DFT results

Q: What does r2SCAN give for Pd2Bi (I4/mmm)?
A: The formation energy is -0.23 eV per atom.

Q: What does r2SCAN give for hexagonal ZrN (P63/mmc)?
A: The formation energy is -1.96 eV per atom.
In the lab, ZrN (Fm-3m) shows a formation enthalpy of -365.3 kJ/mol (298.15 K).

Task: estimate the r2SCAN result for triclinic CuGe15Te8Se8 (P1).
Answer: formation energy -0.09 eV per atom

Task: estimate the r2SCAN result for ThZn12 (I4/mmm).
Answer: formation energy -0.19 eV per atom